| compound | space group | case | method | remark | result | experiment |
|---|---|---|---|---|---|---|
| InBi intermetallic | P4/nmm | - | DFT (r2SCAN) | doubtful | mean Fermi velocity 6.996 10⁵ m/s | - |
| CuW3 | Fm-3m | - | LAK | doubtful | mean Fermi velocity 2.397 10⁵ m/s | - |
| PtTe2 | P-3m1 | on the lattice of VTe2 | vdW-DF-cx | doubtful | mean Fermi velocity 6.037 10⁵ m/s | - |
| CaS3 | Pmm2 | at 1 GPa | DFT (PBE) | - | mean Fermi velocity 13.10 10⁵ m/s | - |
| ordered Hf0.5Ti0.5N | P-6m2 | +2.25% [11-20]/[1-100] shear strain | DFT-LDA | doubtful | mean Fermi velocity 4.198 10⁵ m/s | - |
| L11 PtCu | R-3m | -1% biaxial strain in the (0001) plane | DFT (r2SCAN) | - | mean Fermi velocity 8.393 10⁵ m/s; energy relative to the unstrained cell 3.806 meV/atom; mean in-plane stress, positive in tension -4.252 GPa | - |
| MnTe (manganese telluride) | P63/mmc | +4.5% [11-20]/[0001] shear strain | DFT (PBEsol) | - | mean Fermi velocity 3.446 10⁵ m/s; largest spin moment on one atom 3.738 μB; energy relative to the unstrained cell 4.333 meV/atom; shear stress 1.466 GPa | unstrained MnTe (NiAs type, P63/mmc): ordered moment 5 μB (for Mn) |
| Au3Sb (gold antimonide) | P-6m2 | - | DFT (r2SCAN) | doubtful | mean Fermi velocity 10.22 10⁵ m/s | - |
| CoNiGeSi | Pmm2 | -3% biaxial strain in the (100) plane | LAK | - | mean Fermi velocity 3.231 10⁵ m/s | - |
| CuAl3 | R-3m | - | DFT (PBE) | doubtful | mean Fermi velocity 9.192 10⁵ m/s | - |
| CaAg intermetallic | Cmcm | - | PBE+D3(BJ) | doubtful | mean Fermi velocity 5.426 10⁵ m/s | - |
| CaGa intermetallic | Cmcm | with the lattice vectors of CaSi | rSCAN | doubtful | mean Fermi velocity 4.272 10⁵ m/s | - |
| alpha′-Ag3In | - | +2% uniaxial deformation along [001] | DFT (PBE) | - | mean Fermi velocity 11.73 10⁵ m/s | - |
| NaRhO2 | R-3m | - | DFT (PBE) | - | mean Fermi velocity 1.508 10⁵ m/s | - |
| Cu3Sn | P-6m2 | on the lattice of Au3Sn | DFT (r2SCAN) | doubtful | mean Fermi velocity 10.27 10⁵ m/s | - |
| TaCo2Ag intermetallic | Fm-3m | - | SCAN | - | mean Fermi velocity 3.078 10⁵ m/s | - |